Computed values

PBE run on ThAsTe (P4/nmm, tetragonal) finished: net spin moment = 0.0 μ_B/atom
r2SCAN run on Ce₂Co₅P₃ (P4̄m2, tetragonal) (remark: the magnetic order is undecided) finished: net spin moment = 0.2 μ_B/atom
PBE run on ScIr₄Al₈ (I4/mmm, tetragonal) finished: net spin moment = 0.0 μ_B/atom
r2SCAN run on AgFe₃Se₅ (P1, triclinic) finished: net spin moment = 0.0 μ_B/atom